1. amorphous SiO2 of low density, one Ne atom, at one cell's bottleneck, in a ring of 9 Si and 9 O atoms, centred 2.68 Å from the nearest atom of the undisturbed glass, closest contact Ne to O 2.74 Å, at the transition state: r²SCAN+rVV10 (remark: the glass is a bond-switching model) Bader charge of Ne -0.01 e, largest displacement of an atom of the glass 0.05 Å, strain energy of the glass 0.00 eV
2. TiO2 in the amorphous state, one Ne atom, most stable site in a single supercell, center 2.39 Å from the nearest unperturbed host atom, shortest guest–host distance d(Ne–O) = 2.51 Å, static: r²SCAN+rVV10 (remark: a learned potential made the glass) Bader charge of Ne -0.04 e, largest displacement of an atom of the glass 0.13 Å, strain energy of the glass 0.06 eV